Computed values

We ran HSE06+D3(BJ) on BiSb3Te6 (Cm) (remark: doubtful: it includes the strain energy of another functional's geometry) and found that its mixing enthalpy with respect to P-3m1 Sb2Te3 and P-3m1 Bi2Te3 is 1.552 meV/atom. When CdMgLi2N2 (R3m) is calculated with DFT-PBEsol, the hole effective mass (harmonic mean over directions) is 0.340 mₑ, the arithmetic mean of the Voigt and Reuss shear moduli is 56.23 GPa, the VRH Young's modulus is 141.9 GPa, the C11 is 168.1 GPa and the C12 is 45.04 GPa. When open-framework Si (Si24) (-0.5% biaxial strain parallel to (010)) is calculated with DFT-r2SCAN, the strain-induced change in total energy is 0.618 meV/atom and the avg. in-plane stress (+ = tension) is -0.924 GPa. When NaCl-type GaTe (-3% uniaxial deformation along [111]) is calculated with PET-OMat-S (machine-learned potential), the lowest ω_opt(Γ) (< 0 if imaginary) is 73.49 cm⁻¹. We ran DFT-r2SCAN on CdAg3 (Pm-3m) and found that its calculated energy band gap is 0.00 eV. When YRbSTe (R3m) is calculated with DFT-PBEsol (remark: without LO-TO splitting), the highest-frequency Γ mode without LO–TO splitting is 234 cm⁻¹. We ran r2SCAN+D3(BJ) on In2TeS4 (C2/m) (-1.5% biaxial strain parallel to (001)) and found that its lowest ω_opt(Γ) (< 0 if imaginary) is -43.63 cm⁻¹. We ran PBE0 on Rb2NaInI4 (P2/m) (-0.75% biaxial strain in the (100) plane) and found that its calculated energy band gap is 4.13 eV. We ran DFT-PBEsol on LiSr2AuO4 (P4/mmm) and found that its hole effective mass (harmonic mean over directions) is 1.254 mₑ, its arithmetic mean of the Voigt and Reuss shear moduli is 50.03 GPa, its VRH Young's modulus is 128.0 GPa, its C11 is 242.2 GPa and its C12 is 55.90 GPa. We ran HSE06+BSE on Zr3Cd2O8 (C2/m) (-2.4% uniaxial deformation along [001]) and found that its refractive index n at 589 nm with electron-hole interaction is 2.178. When GaIn2AsSb2 (P-4m2) is calculated with DFT-HSE06 (remark: doubtful: the gap is so narrow that the bands may be inverted), the hole effective mass (harmonic mean over directions) is 0.049 mₑ. We ran r2SCAN+D3(BJ) on Rb2Cs2OAt2 (I4/mmm) and found that its static εr is 6.7.